{"compound": "Fe2Ni5", "space_group": "R-3m", "method": "DFT (r2SCAN)", "calculated bandgap energy [eV]": 0.0}
{"compound": "Li2ZnSiS4", "space_group": "I-4, tetragonal", "system": "(100) facet, 11.1 Å thick film", "method": "HISS", "calculated bandgap energy [eV]": 4.4, "experiment": "bulk Li2ZnSiS4 (orthorhombic): band gap = 3.9 eV"}
{"compound": "Nb2Te3", "space_group": "C2/m, monoclinic", "system": "(100) facet, 12.4 Å thick film", "method": "hybrid DFT (HSE06)", "calculated bandgap energy [eV]": 0.0}
{"compound": "In8AlGaP6Sb4", "space_group": "C2, monoclinic", "method": "revM11", "calculated bandgap energy [eV]": 5.2}
{"compound": "Pd2In", "space_group": "C2/m, monoclinic", "system": "(110) facet, 14.7 Å thick film", "method": "BLYP", "calculated bandgap energy [eV]": 0.0}
{"compound": "KH2MnPO5", "space_group": "Pmn21, orthorhombic", "method": "DFT (PBEsol)", "remark": "not the ground state", "calculated bandgap energy [eV]": 2.0}
{"compound": "HgTl2PbBr4", "space_group": "C2/m, monoclinic", "method": "evGW0@r2SCAN", "calculated bandgap energy [eV]": 3.1}
{"compound": "Ti2CuAl4", "space_group": "R3m, rhombohedral", "system": "(11-20) facet, 4.2 Å thick film", "method": "DFT (r2SCAN)", "calculated bandgap energy [eV]": 0.0}
{"compound": "YPtAu2", "space_group": "I4/mmm, tetragonal", "system": "(100) facet, 6.1 Å thick film", "method": "SOGGA", "calculated bandgap energy [eV]": 0.0}
{"compound": "Sc3TiIr4", "space_group": "P4/mmm, tetragonal", "system": "(110) facet, 8.7 Å thick film", "method": "HISS", "calculated bandgap energy [eV]": 0.0}
{"compound": "Ga3PAs2", "space_group": "Cmc21, orthorhombic", "system": "(010) facet, 10.2 Å thick film", "method": "PBEsol+D3(BJ)", "calculated bandgap energy [eV]": 1.0}
{"compound": "CaCoO", "space_group": "P42/mmc, tetragonal", "method": "DFT (PBEsol)", "calculated bandgap energy [eV]": 0.0}